Compound & Space group & Case & Functional & Remark & WF [eV] & expt. \\
\hline
LaRuIn$_4$ & Pmma & (001) surface, 22.2-Å-thick slab & PBEsol & - & 3.4 & - \\
Pd$_6$Ge$_2$S & P-62m & (10-10) surface, 17.9-Å-thick slab & PBEsol & - & 4.8 & - \\
W$_2$Rh$_3$Zn & P4/mmm & (110) surface, 3.9-Å-thick slab & r²SCAN & - & 4.7 & - \\
IrRhZnAl & F-43m & (110) surface, 8.4-Å-thick slab & HSE06 & - & 4.8 & - \\
VRh$_2$Ga & P4/mmm & (110) surface, 3.9-Å-thick slab & HSE06 & - & 4.6 & - \\
Y3PdAl3Si2 & - & (10-10) film, about 12 Å thick (on the ordered crystal's own axes), with La for the outermost Y & HISS & - & 2.2 & - \\
TaNbN & P21/m & (010) surface, 4.6 Å film & PBEsol & - & 3.6 & - \\
Fe$_4$Ni$_3$ & R3m & (11-20) surface, 3.7-Å-thick slab & PBEsol & - & 4.3 & - \\
InSn & Pmmn & (001) surface, 6.7-Å-thick slab & LDA & doubtful & 4.5 & - \\
Ta2WMoP4 & P-6m2 & (11-20) surface, 6.5 Å film & HSE06 & - & 4.4 & - \\
EuIr$_2$Si$_2$ & I4/mmm & (100) surface, 4.1-Å-thick slab & HSE06 & - & 4.3 & - \\
dimolybdenum carbide (Mo$_2$C) & Pnnm & (010) surface, 10.4-Å-thick slab & PBEsol & - & 3.8 & Mo2C (phase not stated): work function 4.74 eV \\
silver(II) fluoride (AgF$_2$) & I4/mcm & (101) surface, 11.1-Å-thick slab & PBEsol & doubtful: the cells may differ in a second way, such as a distortion that only some of them made, so their differences needn't come from the stated change & 6.5 & - \\
KSrSb & P63/mmc & (10-10) surface, 5.0 Å film & r²SCAN & - & 3.3 & - \\
Ti$_3$MoPt & Cmcm & (010) surface, 7.9-Å-thick slab & r²SCAN & - & 3.9 & - \\
Ti$_2$CrRh & P4/mmm & (110) surface, 10.6-Å-thick slab & PBEsol & - & 4.4 & - \\
Mg$_6$AuGa & - & film with its surfaces parallel to the (100) planes, film thickness ca. 7 Å, Miller indices {110} in the underlying tetragonal lattice, Cd substitution at the outermost Mg positions & HSE06 & - & 4.1 & - \\
Sc$_4$Ru$_2$PdGa & R-3m & (11-20) surface, 9.1-Å-thick slab & PBEsol & - & 3.8 & - \\
Ti$_7$Sn$_4$ & R-3m & (10-11) surface, 9.5-Å-thick slab & HSE06 & - & 3.8 & - \\
MnAl5 & P-62m & (10-10) surface, 8.1 Å film & r²SCAN+rVV10 & - & 3.8 & - \\
Co2Ag2Cu & R3m & (11-20) surface, 4.0 Å film & PBEsol & - & 4.5 & - \\
Zr$_3$S$_5$Te & - & Br$_{\mathrm{S}}$ center (site 1 of 2) in a sheet, 1/20 substitution & HSE06 & - & 5.1 & - \\
HfTiN$_2$ & R-3m & (11-20) surface, 4.6-Å-thick slab & r²SCAN & - & 3.3 & - \\
La2AlSi & Amm2 & (010) surface, 4.5 Å film & LDA & - & 2.9 & - \\